At the HISS level, V_Si near the SiO2/Si(001) interface, model 3 (4-fold Si-coordinated site in Si, 3.3 Å away from interface 2, EF = EV(Si), μ from elemental Si) (remark: one site in one model; a nearby site is lower; a lower state of another sort isn't counted; the defect moves or rebonds away from this site; not checked against measurements) shows a formation energy of the defect with charge q = -2 of 6.21 eV.
At the r²SCAN+rVV10 level, H2S adsorbed on hydroxylated α-Al2O3(0001), with 5.1 terminal OH and 5.1 bridging OH per nm² (coverage 0.73 per nm², intact) (remark: not checked against measurements) shows an adsorption energy, defined as E(adsorbate/surface) − E(surface) − E(free adsorbate) of -0.50 eV.
At the HSE06 (relaxed in HSE06) level, O interstitial in amorphous In-Ga-Zn-O (In:Ga:Zn = 1:3:6) (at a site where it rests at charge 0 as a peroxide ion, with O bonded to Ga at 2.25 Å, In at 2.27 Å, and O bonded to Ga at 1.92 Å, Zn at 2.03 Å, Zn at 2.27 Å, Fermi level at the conduction band minimum, against ½O2) (remark: a learned potential made the glass; not checked against measurements, and a related check on crystals missed; one site in one model) shows a formation energy at charge 0 of 0.82 eV, a formation energy at charge -1 of 0.16 eV and a formation energy at charge -2 of -1.07 eV.
According to r²SCAN+rVV10//rev-vdW-DF2, SiHN(CH3)2 dissociation into N(CH3)2 and SiH on the Si-terminated (011) surface of PtSi (lattice axes b < a < c) (remark: not checked against measurements) has a reaction energy with each species adsorbed separately of 0.18 eV.
According to PBE0-D3(BJ)//ωB97X-D3(BJ), the gas-phase dissociation VO(OiPr) → VO + OiPr (remark: not checked against measurements) has a ΔE_diss(0 K) of 3.80 eV.
According to PBE0-D3(BJ), the gas-phase reaction Hf(SiMe3)(OMe)3 → Hf(OMe)3 + SiMe3 (remark: not checked against measurements) has a reaction enthalpy for bond cleavage at 298 K of 254.7 kJ/mol and a ΔrS(298 K, 1 bar) of 200 J/(mol K).
At the r²SCAN on r²SCAN+rVV10 geometries level, a surface O atom (bonded to H and Si, and to Hf of the adsorbate; donating an H bond to O; level with the adsorbate-free surface's top heavy atom) beside the adsorbed product of the step O-HfCl3* + H2 → O-HfHCl2* + HCl (earlier: HfCl4 binds at O-H and loses Cl as HCl) on α-cristobalite SiO2(101) surface with 4.9 single silanol groups per nm² (surface concentration Γ = 0.61 nm⁻²) (remark: the product may have lower forms) shows a ground-state QTAIM charge of O of -1.48 e and a Bader atomic charge q(O) in the core-hole final state, hole charge counted of -0.92 e.
According to LAK + Landauer transport, Ti at the Σ11 STGB (boundary plane (113), tilt axis [1-10]) in fcc Cu (substitutional solute on the Cu site, 3.14 atoms nm⁻²) (remark: the same calculation in r2SCAN missed its lab check on pure metals' clean boundaries; may not be converged) has a solute contribution to the specific grain boundary resistance of 0.622 fΩ m², an area-specific resistance of 0.689 fΩ m², a mean electron reflection probability of 43.8 % and an area-normalised Landauer conductance, G/A of 0.6359 ×10¹⁵ S/m².